Simulation summary

MS2, Reuss's bound, as under hydrostatic pressure run on bertrandite Be4Si2O9H2 finished: bulk modulus = 72 GPa [measured: bulk modulus = 70 GPa (bertrandite, single crystal, isothermal, static compression)]